First-principles data

Within r²SCAN+rVV10, a Pca2_1 HfO$_2$ (100) slab in vacuum (6 cation layers) (polar axis c, 1×2 cell, bare, doped with 1 N for O and 1 F for O per 51 Å² cell, dopants in the middle layers) (remark: not checked against measurements; the doped film is only metastable) is found to have a mean count of cations coordinating F of 3, an average F–ligand distance in the first coordination shell of 2.230 Å, an average atoms-in-molecules (AIM) charge on fluorine of -0.80 e, a mean count of cations coordinating N of 4, an average N–ligand distance in the first coordination shell of 2.140 Å and an average atoms-in-molecules (AIM) charge on nitrogen of -1.69 e.